one-shot HSE06 on r2SCAN+rVV10 orbitals and geometries predicts that a free-standing (111) film of 3 cation layers cut from monoclinic (P21/c) HfO2 (with 4 × (O replaced by 2 F) on each face per 49 Å² cell) (remark: not checked against measurements; the k-mesh can miss a band edge) has a χ (bulk CBM, two-surface average) of 4.73 eV.
r2SCAN+rVV10 gives a freestanding ZrO₂ membrane with (100) faces and 8 cation layers, derived from the tetragonal P42/nmc polymorph (hkl in the 3.6 × 3.6 × 5.2 Å cell setting, 1×2 surface supercell, pristine surfaces) (remark: not checked against measurements; it may have no barrier to the lower form; only metastable; the k-mesh can miss a band edge) a bulk-based electron affinity of the surface with the higher vacuum level of 2.51 eV and an E_ea relative to the bulk conduction-band edge (face with the lower vacuum energy) of 2.10 eV.
r2SCAN+rVV10 gives a freestanding Hf₀.₅Zr₀.₅O₂ membrane with (110) faces and 2 cation layers, derived from the tetragonal P42/nmc polymorph (2 H₂O adsorbed on each side of the slab per 26 Å² cell, Hf and Zr on alternating planes, indexed to a 3.6 × 3.6 × 5.2 Å bulk cell) (remark: not checked against measurements; sensitive to the arrangement of H; the k-mesh can miss a band edge) a χ (bulk CBM, two-surface average) of 1.10 eV.
one-shot HSE06 on r2SCAN+rVV10 orbitals and geometries gives an unsupported (0001) nanosheet of 6 cation layers taken from the wurtzite polymorph of AlN (P6_3mc) (2 each of Cl⁻ and H⁺ adsorbed on the positive and negative surfaces, respectively, per 2×2 cell of 33 Å²) (remark: not checked against measurements; sensitive to the arrangement of H; the k-mesh can miss a band edge) a bulk-based EA of the positively polarized surface of 1.23 eV and an electron affinity (EA) based on the bulk conduction band edge, on the face with negative polarisation charge of 2.32 eV.
HSE06 on r2SCAN+rVV10 geometries gives the 6-cation-layer unsupported (110) slab of anatase TiO₂ (space group I41/amd) (before adsorption) (remark: not checked against measurements; the k-mesh can miss a band edge) a χ (bulk CBM, two-surface average) of 4.21 eV.
r2SCAN+rVV10 predicts that a free-standing (100) film of 6 cation layers cut from β (C2/m) Ga2O3 (indexed on a 12.2 × 3.0 × 5.8 Å cell, 2×1 cell, with 2 HCl taken up on each face per 35 Å² cell) (remark: not checked against measurements; sensitive to the arrangement of H; the k-mesh can miss a band edge) has a χ (bulk CBM, two-surface average) of 4.96 eV.